Simulation summary

We ran BEEF-vdW on rev-vdW-DF2 geometries on an ordered monolayer of the thiol C10H5F17S (R-SH → RS* + ½ H2, R = 1H,1H,2H,2H-perfluorodecyl) on clean Cu(111) (areal density 2.6 nm⁻², 1-molecule supercell) (remark: not checked against measurements; without the metal adatoms that real thiolates bind) and found that its reaction energy per molecule (from the uncoated surface and the gas, negative if favourable) is -1.34 eV.

We ran BEEF-vdW on rev-vdW-DF2 geometries on an ordered monolayer of the thiol C8H18S (R-SH → RS* + H*, R = octyl, H* on a surface anion) on bare rutile TiO2(110) (areal density 2.61 nm⁻², 1-molecule supercell) (remark: not checked against measurements; sensitive to the slab's thickness) and found that its reaction energy per molecule (from the uncoated surface and the gas, negative if favourable) is -0.86 eV.

We ran r2SCAN+rVV10 on rev-vdW-DF2 geometries on an ordered monolayer of the thiol C12H10S (R-SH → RS* + ½ H2, R = biphenyl-4-yl) on bare Mo(110) (4.09 molecules per nm², 2 per cell) (remark: not checked against measurements) and found that its reaction energy per molecule (from the uncoated surface and the gas, negative if favourable) is -3.33 eV and its work function of the uncoated surface is 4.77 eV.

We ran r2SCAN+rVV10 on rev-vdW-DF2 geometries on an ordered monolayer of the alkyne C10H18 (R-C≡CH → RCC* + ½ H2, R = octyl) on bare TiN(100) surface (areal density 3.74 nm⁻², 1-molecule supercell) (remark: not checked against measurements) and found that its reaction energy per molecule (from the uncoated surface and the gas, negative if favourable) is -1.10 eV and its work function of the uncoated surface is 2.79 eV.